First-principles data

Compound & Symmetry & System & Method & Remark & Result \\
\hline
LaZr2CrN4 & P21/m & O substituting for N (next to 1 Cr), 1 in 16 & r²SCAN+rVV10 & doubtful: it includes the strain energy of another functional's geometry & substitution energy -1.89 eV \\
Mg3SnSTeSe2 & Cm & - & GGA-PBEsol & - & onset of strong absorption (10 per μm) 1.808 eV; reflectance at 589 nm 42.03 %; refractive index at 589 nm 4.196; extinction coefficient at 589 nm 1.399; refractive index at 193 nm 1.790; extinction coefficient at 193 nm 2.306 \\